At the r2SCAN level, La$_3$Th$_2$N$_4$H in #71 shows a density of 8.69 g/cm³, an energy above competing phases of 53 meV/atom, a cohesive energy of 5.93 eV/atom and a states at Fermi level of 0.49 per eV per atom. According to r2SCAN, TiTa$_4$C$_5$ in #166 has a density of 12.64 g/cm³, an energy above competing phases of 21 meV/atom, a cohesive energy of 8.23 eV/atom and a states at Fermi level of 0.28 per eV per atom.